Calculated properties

We ran r2SCAN on r2SCAN+rVV10 geometries on an unsupported (101) nanosheet comprising 3 cationic layers of t-Hf0.5Zr0.5O2 (P42/nmc) (Miller indices referred to a 3.6 × 3.6 × 5.2 Å cell, alternating Hf and Zr planes, 4 O each replaced by 2 F per surface per 45 Å² cell) (remark: not checked against measurements; it may have no barrier to the lower form; only metastable) and found that its surface energy (mean of both faces, relative to the crystal and free HF and H2O at 0 K) is -0.83 J/m², its relative energy (references: monoclinic P21/c bulk, free HF and free H2O, 0 K) is -273.1 meV per cation and its abs. face-to-face vacuum-level offset is 0.05 eV. We ran LDA on r2SCAN+rVV10 geometries on a free-standing (100) slab of polar orthorhombic (Pca21) HfO2 with 4 cation layers (c-axis polarization, 2 H2O added to each side of the slab, in-plane cell area 25 Å²) (remark: the same calculation in r2SCAN+rVV10 missed its lab check) and found that its surface energy (mean of both faces, relative to the crystal and free H2O at 0 K) is -0.48 J/m².